Calculated properties

Compound  Symmetry  Method  Result
ScAsTe  Pnma  r2SCAN  cell volume per atom 22.5 Å3/atom
Hf₂In  I4/mcm  r2SCAN  total magnetic moment per atom 0.00 μB per atom